formula, symmetry, system, method, remark, result
ordered Ge0.5Si0.5O2, P2_1, "(001) face, 14.3 Å film", HSE06@PBE, -, computed Eg^dir 4.700 eV
Co6NiPtSi8, R3, -, r²SCAN, doubtful: it includes the strain energy of another functional's geometry, formation energy per atom -0.4 eV atom⁻¹